| crystal | space group | case | functional | result |
|---|---|---|---|---|
| tetragonal YIn4N5 | I4/m | +1.5% biaxial strain in the (001) plane, other dimensions held | r²SCAN | ⟨dNN⟩ 2.315 Å; d_min(In–first shell) 2.298 Å; first-shell In bond distance (max.) 2.399 Å |
| monoclinic Ge2Si | C2/m | +1% biaxial strain in the (010) plane, other dimensions held | PBEsol | ⟨dNN⟩ 2.418 Å; d_min(Si–first shell) 2.375 Å; first-shell Si bond distance (max.) 2.432 Å |
| monoclinic ordered SnSe0.5Te0.5 | P2_1/m | on the lattice of Ge2SeTe | r2SCAN+rVV10 | ⟨dNN⟩ 2.800 Å; ⟨dNN⟩ (Sn site, 3-fold coordination) 2.826 Å |
| trigonal ordered MgSe0.75Te0.25 | P3m1 | +1.6% uniaxial strain along [1-100], other dimensions held | PBEsol | ⟨dNN⟩ 2.606 Å; d_min(Mg–first shell) 2.584 Å; first-shell Mg bond distance (max.) 2.810 Å |
| ZrTi7N4 | Cm | +2% biaxial strain in the (001) plane, other dimensions held | PBEsol | ⟨dNN⟩ 2.093 Å; d_min(Zr–first shell) 2.202 Å; first-shell Zr bond distance (max.) 2.209 Å |
| HgVSe2S | - | nanosheet, on the lattice of HgPSe2S | PBEsol | ⟨dNN⟩ 2.302 Å; thickness between the outermost atoms 4.604 Å; ⟨dNN⟩ (V site, 4-fold coordination) 2.258 Å |
| TiPtS2Se2 | - | nanosheet, on the lattice of SnPtS2Se2 | r²SCAN | ⟨dNN⟩ 2.443 Å; thickness between the outermost atoms 2.782 Å; ⟨dNN⟩ (Ti site, 6-fold coordination) 2.551 Å |
| rhombohedral Cd2Sn2SSe3 | R3m | +2% biaxial strain in the (10-10) plane, other dimensions held | LDA | ⟨dNN⟩ 2.818 Å; d_min(Cd–first shell) 2.723 Å; first-shell Cd bond distance (max.) 2.869 Å |
| trigonal NaGaSeTe | P3m1 | on the lattice of InGaSeTe | PBE+D3(BJ) | ⟨dNN⟩ 2.682 Å; ⟨dNN⟩ (Na site, 4-fold coordination) 2.911 Å |
| MgFeO2 | R-3m | +1.6% biaxial strain in the (0001) plane, other dimensions held | PBEsol | ⟨dNN⟩ 2.121 Å; d_min(Mg–first shell) 2.104 Å; first-shell Mg bond distance (max.) 2.104 Å |
| cubic RhAl (rhodium aluminide) | Pm-3m | on the lattice of RhIn | PBEsol | ⟨dNN⟩ 2.763 Å; ⟨dNN⟩ (Al site, 8-fold coordination) 2.763 Å |
| orthorhombic Sc2ZrAs2Se2 | Pmmm | +4.5% biaxial strain in the (010) plane, other dimensions held | PBEsol | ⟨dNN⟩ 2.692 Å; d_min(Se–first shell) 2.676 Å; first-shell Se bond distance (max.) 2.803 Å |
| tetragonal Sc2In2AlN5 | I4mm | +2.4% uniaxial strain along [001], other dimensions held | PBE | ⟨dNN⟩ 2.173 Å; d_min(N–first shell) 2.057 Å; first-shell N bond distance (max.) 2.714 Å |
| ordered Ge0.5Sn0.5Se2 | - | nanosheet, +0.8% biaxial strain in its plane | LDA | ⟨dNN⟩ 2.577 Å; thickness between the outermost atoms 3.083 Å; d_min(Sn–first shell) 2.671 Å; first-shell Sn bond distance (max.) 2.680 Å |
| trigonal Gd2O2Se (gadolinium oxyselenide) | P-3m1 | -3.6% uniaxial strain along [0001], other dimensions held | PBE | ⟨dNN⟩ 2.410 Å; d_min(O–first shell) 2.272 Å; first-shell O bond distance (max.) 2.324 Å |
| tetragonal Sr2TiNbO6 | P4/mmm | +3% shear strain between [110] and [001] | r²SCAN | ⟨dNN⟩ 2.130 Å; d_min(Ti–first shell) 1.977 Å; first-shell Ti bond distance (max.) 1.991 Å |
| hexagonal InCuSc2O4 | P-6m2 | on the lattice of InCuGa2O4 | PBE | ⟨dNN⟩ 1.985 Å; ⟨dNN⟩ (Sc site, 6-fold coordination) 2.058 Å |
| HfTiSi2 | P21/m | -2.4% uniaxial strain along [001], other dimensions held | PBEsol | ⟨dNN⟩ 2.505 Å; d_min(Ti–first shell) 2.556 Å; first-shell Ti bond distance (max.) 2.800 Å |
| ilmenite LN | - | +2.4% biaxial strain in the (10-10) plane, other dimensions held | PBEsol | ⟨dNN⟩ 1.948 Å; d_min(Nb–first shell) 1.889 Å; first-shell Nb bond distance (max.) 2.143 Å |
| trigonal ordered Cd0.5Hg0.5Se | P3m1 | -4.5% biaxial strain in the (11-20) plane, other dimensions held | PBEsol | ⟨dNN⟩ 2.561 Å; d_min(Se–first shell) 2.561 Å; first-shell Se bond distance (max.) 2.614 Å |
| MoSe2 | - | sheet | LDA | ⟨dNN⟩ 2.498 Å; thickness between the outermost atoms 3.310 Å; a 3.241 Å; ⟨dNN⟩ (Se site, 3-fold coordination) 2.498 Å |
| tetragonal ordered In0.75Ga0.25Se | I422 | on the lattice of In3GaTe4 | PBEsol | ⟨dNN⟩ 2.862 Å; ⟨dNN⟩ (Se site, 2-fold coordination) 2.648 Å |
| hexagonal Ta2HfN3 | P-6 | on the lattice of Ta2NbN3 | LDA | ⟨dNN⟩ 2.057 Å; ⟨dNN⟩ (Hf site, 6-fold coordination) 2.170 Å |
| TaS2 | - | sheet, on the lattice of HfS2 | PBEsol | ⟨dNN⟩ 2.514 Å; thickness between the outermost atoms 2.827 Å; ⟨dNN⟩ (Ta site, 6-fold coordination) 2.514 Å |
| hexagonal NbMo2ReS8 | P-6m2 | -1.5% biaxial strain in the (0001) plane, other dimensions held | PBE+D3(BJ) | ⟨dNN⟩ 2.405 Å; d_min(Re–first shell) 2.389 Å; first-shell Re bond distance (max.) 2.389 Å |
| B1 calcium sulphide | - | +4.5% shear strain between [110] and [001] | PBE | ⟨dNN⟩ 2.859 Å; d_min(Ca–first shell) 2.859 Å; first-shell Ca bond distance (max.) 2.859 Å |
| trigonal Hf3TiS3Se5 | P3m1 | on the lattice of Hf3ZrS3Se5 | PBE+D3(BJ) | ⟨dNN⟩ 2.589 Å; ⟨dNN⟩ (Ti site, 6-fold coordination) 2.588 Å |
| tetragonal ordered Cd0.5Zn0.5S | P-4m2 | -4.5% uniaxial strain along [100], other dimensions held | PBE | ⟨dNN⟩ 2.383 Å; d_min(Zn–first shell) 2.332 Å; first-shell Zn bond distance (max.) 2.353 Å |
| orthorhombic GeSi2O6 | C222 | +3% uniaxial strain along [001], other dimensions held | PBEsol | ⟨dNN⟩ 1.641 Å; d_min(O–first shell) 1.626 Å; first-shell O bond distance (max.) 1.745 Å |
| orthorhombic TiS (titanium(II) sulfide) | Pnma | on the lattice of TiSe | PBEsol | ⟨dNN⟩ 2.459 Å; ⟨dNN⟩ (S site, 6-fold coordination) 2.590 Å |
| Sn5Cd3O8 | Cm | on the lattice of Sn5Ge3O8 | rVV10 | ⟨dNN⟩ 2.202 Å; ⟨dNN⟩ (Cd site, 2-fold coordination) 2.300 Å |
| orthorhombic FePdB2 | Amm2 | +2.4% biaxial strain in the (001) plane, other dimensions held | PBE | ⟨dNN⟩ 2.016 Å; d_min(Fe–first shell) 2.166 Å; first-shell Fe bond distance (max.) 2.284 Å |